First-principles data

Calculations on the ligand transfer O* + COCl2 → O-COCl* + Cl*, which hands Cl to a top Si atom (originally bonded to 4 O) on amorphous SiO₂ containing 1.4 free OH per nm² (surface unit cell of 1.45 nm²) with transition-state theory on HSE06-D3(BJ)//r2SCAN+rVV10 (remark: not checked against measurements; one patch of a glass that a learned potential made; the site is in a strained three-membered ring; the surface is metastable, as it has a lower form) yield a log10 of the rate per empty site in s⁻¹ for gas-phase reactant at 1 Torr crossing the barrier at 150 °C of -13.1, a log10 of the rate per empty site in s⁻¹ for gas-phase reactant at 1 Torr crossing the barrier at 250 °C of -10.5, a log10 of the rate per empty site in s⁻¹ for gas-phase reactant at 1 Torr crossing the barrier at 350 °C of -8.7, a log10 k_ads→TS (s⁻¹) at 150 °C, adsorbed state as reactant of -7.6, a log10 k_ads→TS (s⁻¹) at 250 °C, adsorbed state as reactant of -3.9 and a log10 k_ads→TS (s⁻¹) at 350 °C, adsorbed state as reactant of -1.3.